Simulation summary

At the DFT (r2SCAN) level, a neutral In monovacancy (VIn) in TaFe4In in F-43m (24-atom supercell) shows a density of electronic states g(E) within roughly 0.4 eV on either side of the Fermi level of 0.789 states/eV per atom, a spin polarisation in the vicinity of the Fermi level of -27.13 %, a total magnetization of the cell of 31.79 μB and a max. atomic spin moment m_s of 2.516 μB.